First-principles data

- In2AlPAs2 in P3m1, (11-20) surface, 8.4 Å film: revPBE CBM depth below vacuum 3.80 eV
- WHf3Se8 in Pmm2, P substituting for Se (site 2 of 4), 1 in 16: r2SCAN+D3(BJ) a-axis length 3.561 angstrom, cell length b 12.66 angstrom, c-axis length 6.248 angstrom, mean distance between the dopant and its 3 nearest neighbours 2.521 angstrom, relative change in volume per atom -1.491 %
- monoclinic Cr$_{3}$Se$_{4}$, (110) facet, t$_{film}$ = 3.5 Å: RPBE (remark: doubtful: it includes the strain energy of another functional's geometry) surface energy σ 0.31 J/m^2
- AlB2-type niobium diboride: GGA-PBEsol a-axis length 3.095 angstrom, c-axis length 3.289 angstrom; vs observed: a = 3.089, c = 3.303 Å (ε, hexagonal)
- K$_{2}$NaInP$_{2}$ in C2/c, Mg substituting for In (MgIn), 1 out of 4: GGA-PBE a-axis length 9.368 angstrom, cell length b 15.16 angstrom, c-axis length 6.649 angstrom, mean distance between the dopant and its 4 nearest neighbours 2.664 angstrom, relative change in volume per atom -1.022 %
- CsCrS2 in R-3m, (11-20) surface, 7.3 Å film: r²SCAN ionization energy 3.09 eV
- ordered PbZr$_{0.5}$Ti$_{0.5}$O$_{3}$ in Amm2, (010) facet, t$_{film}$ = 16.1 Å: MACE-MPA-0+D3(BJ) (machine-learned potential) surface energy σ 0.99 J/m^2
- Al3Ga2P4Sb in Cm: GGA-PBE theoretical density 3.445 g cm⁻³, average nearest-neighbour interatomic distance 2.411 angstrom, a-axis length 20.76 angstrom, cell length b 3.992 angstrom, c-axis length 5.630 angstrom, β angle of the conventional unit cell 105.7 degrees
- SnSi$_{2}$Ge$_{3}$ in I-4m2: PET-OMAD-S (machine-learned potential) E$_{f}$ 0.05 eV atom⁻¹
- SnPbSi$_{4}$C$_{5}$Ge in Cm: r²SCAN DOS within ~0.4 eV of E$_{F}$ 0.123 states/eV per atom
- ordered Mg$_{0.5}$Zn$_{0.5}$O in C2, neutral Mg-site vacancy (VMg) (site 2 of 3), 36-atom simulation cell: PBEsol+D3(BJ) net μ$_{spin}$ per cell 2 μB, highest spin moment of any atom 0.452 μB
- Ta3WN4 in P-6m2, Mo substituting for W, 1 in 4: SCAN DOS within ~0.4 eV of E$_{F}$ 0.232 states/eV per atom
- Al2Ga2As3Sb in Pmm2: GFN1-xTB (tight binding) Hill-averaged shear modulus G$_{H}$ 23.85 GPa, VRH-averaged elastic modulus E 63.35 GPa, Γ-point frequency of the computational cell's topmost phonon branch 331.8 cm^-1, mixing enthalpy with respect to Pmm2 Al$_{4}$As$_{3}$Sb and Pmm2 Ga$_{4}$As$_{3}$Sb -28.10 meV atom⁻¹, Poisson's ratio (Voigt–Reuss–Hill average) 0.328, calculated Vickers hardness (empirical relation) 3.601 GPa
- ZnTlGaO4 in R3m, Au substituting for Zn, 1 in 4: PBEsol+U (remark: doubtful) net μ$_{spin}$ per cell 0.407 μB, highest spin moment of any atom 0.173 μB
- layered hexagonal AlN in P63/mmc, (0001) surface, 8.4 Å film: LDA CBM depth below vacuum 2.41 eV; vs observed: AlN (phase not stated): electron affinity = 1.9 eV (clean surface, approximate)
- ScLa$_{2}$FeO$_{6}$ in R-3: r²SCAN (remark: not the ground state) mean atomic volume 12.7 Å^3/atom
- Mg₃SSeTe (11-20) in #156, 10.6-Å-thick slab: r²SCAN (remark: doubtful: it includes the strain energy of another functional's geometry) surface energy σ 0.42 J/m^2
- ScSi$_{2}$NbO$_{8}$ in I-4m2, Ga substituting for Si (GaSi) (site 2 of 2), 1 out of 6: GGA-PBEsol (remark: doubtful: it includes the strain energy of another functional's geometry) energy of substitution 5.82 eV
- EuZn$_{2}$P$_{2}$ in P-3m1: r²SCAN (remark: doubtful) DOS within ~0.4 eV of E$_{F}$ 0.386 states/eV per atom, spin polarisation of the electronic states near the Fermi level 79.15 %
- InGa$_{2}$P$_{3}$ in I-4m2, neutral Ga-site vacancy (VGa), 30-atom simulation cell: r²SCAN computed max. energy gap near E$_{F}$ 1.541 eV, computed energy gap between occupied and unoccupied states 0.000 eV
- ordered CaCd$_{3}$Si$_{0.5}$Ge$_{0.5}$ in P4mm, In substituting for Cd (InCd) (next to 6 Cd, 1 Ge and 1 Si), dopant: In, 16.7%: r²SCAN DOS within ~0.4 eV of E$_{F}$ 0.356 states/eV per atom
- CoPt$_{2}$Ni$_{3}$ in C2/m: GGA-PBE DOS within ~0.2 eV of E$_{F}$ 1.295 states/eV per atom, spin polarisation of the electronic states near the Fermi level -70.35 %, highest spin moment of any atom 1.930 μB
- Nb2CN in P3m1, (11-20) surface, 6.5 Å film: GGA-PBE WF 3.77 eV
- In2SeS in Pmn21, (100) surface, 6.1 Å film: LDA (remark: doubtful: it includes the strain energy of another functional's geometry) surface energy σ 0.69 J/m^2